DFT results

## non-crystalline HfO2 with 6.7 surface OH groups per square nanometer, reaction [C4H10O3Si]H* + HfCl4 → [C4H10O3Si]HfCl3* + HCl at a full inhibitor layer of butyltrihydroxysilane (bound by Si(nBu)(OH)3 + OH* → SiC4H11O3* + H2O; 4.2 per nm²), A = 1.19 nm², P = 10 Pa
transition-state theory on rev-vdW-DF2//r2SCAN+rVV10 results
remark: not checked against measurements; from a constrained structure, not a true saddle; one patch of a glass that a learned potential made; the products lie above the transition state; the reference layer relaxed to a lower form; the separated products may be too high; with estimated vibrations
base-10 logarithm of the per-site net rate in s⁻¹ at 150 °C, assuming no competing reactions: -3.6
base-10 logarithm of the per-site net rate in s⁻¹ at 250 °C, assuming no competing reactions: -3.1
base-10 logarithm of the per-site net rate in s⁻¹ at 350 °C, assuming no competing reactions: -2.8